{"compound": "SrGaGeH", "space_group": "P3m1", "system": "-1% biaxial strain in the (10-10) plane", "method": "HSE06@PBE", "computed E_gap [eV]": 0.96}
{"compound": "ordered Ba₀.₅Sr₀.₅ZrO₃", "space_group": "Amm2", "system": "+3% biaxial strain in the (100) plane, other dimensions held", "method": "HSE06@PBE", "computed E_gap [eV]": 5.20}
{"compound": "PbSi", "space_group": "P63mc", "method": "PBE", "computed E_gap [eV]": 0.00}
{"compound": "K₂Ge₂Se₅", "space_group": "C2/c", "method": "PBE", "computed E_gap [eV]": 1.22}
{"compound": "Sr₂TiSnO₆", "space_group": "I4/m", "method": "PBE0", "computed E_gap [eV]": 5.36}
{"compound": "zinc-blende ZnSe", "space_group": "F-43m", "experimental value": "band gap = 2.67 eV (300 K, direct)", "method": "HSE06@PBE", "computed E_gap [eV]": 2.38}
{"compound": "CrTaN₂", "space_group": "R-3m", "method": "HSE06", "computed E_gap [eV]": 0.00}
{"compound": "TiVCSi", "space_group": "R3m", "system": "on the lattice of ZrVCSi", "method": "PBEsol", "computed E_gap [eV]": 0.00}